Within PET-MAD-S 1.6+D3(BJ) (machine-learned potential), Hf1 O8 Ti1 Zr2 in Cmm2, No. 35 (+2.4% (001) biaxial strain) is found to have a mean atomic volume of 12.5 Å³/atom. Within r2SCAN, Ge1 Nb2 Si5 V1 in I4mm, No. 107 is found to have a mean atomic volume of 14.3 Å³/atom. Within PBEsol, C8 Nb1 Si7 in P3m1, No. 156 (+3% (0001) biaxial strain) is found to have a mean atomic volume of 11.4 Å³/atom. Within rev-vdW-DF2, Pt1 Sn4 Te10 in P-3m1, No. 164 is found to have a mean atomic volume of 29.8 Å³/atom.